Simulation summary

r2SCAN predicts that IrRh₇ (space group Fm-3m) has an intrinsic resistivity at 300 K of 5.7 micro-ohm cm.
r2SCAN predicts that Ag₃Zn (space group Pm-3m) has an intrinsic resistivity at 300 K of 4.8 micro-ohm cm.
PBEsol gives Ir2Pt (space group Immm) (on the lattice of Ir2Ni) an intrinsic resistivity at 300 K of 4.5 micro-ohm cm.
PBEsol gives Mg3Sc4Zr (space group P4/mmm) an intrinsic resistivity at 300 K of 50.4 micro-ohm cm.
PBEsol predicts that Ti₃VC₃N (space group Amm2) has an intrinsic resistivity at 300 K of 21.9 micro-ohm cm.
PBEsol predicts that SrAgCuZn (space group R3m) has an intrinsic resistivity at 300 K of 10.8 micro-ohm cm.
r2SCAN predicts that vanadium aluminum carbide MAX phase (space group P6₃/mmc) (-1.5% biaxial strain in the (10-10) plane) has an intrinsic resistivity at 300 K of 17.2 micro-ohm cm. Measurements on unstrained V2AlC (211 MAX phase, P63/mmc) find a resistivity of 25 μΩ cm (300 K).
PBEsol gives BaAu (space group P6₃/mmc) an intrinsic resistivity at 300 K of 25.1 micro-ohm cm.
r2SCAN gives Ag2CuAl (space group P2/m) an intrinsic resistivity at 300 K of 6.9 micro-ohm cm.
r2SCAN predicts that TaW2 (space group Cmmm) has an intrinsic resistivity at 300 K of 4.3 micro-ohm cm.
PBEsol predicts that niobium monoxide (NbO) (space group Pm-3m) (at 10 GPa) has an intrinsic resistivity at 300 K of 12.8 micro-ohm cm. When NbO (NaCl type, Pm-3m) at ambient pressure is measured, the resistivity is 13 μΩ cm (300 K).
r2SCAN predicts that Pd3Al2 (space group I4/mmm) has an intrinsic resistivity at 300 K of 6.7 micro-ohm cm.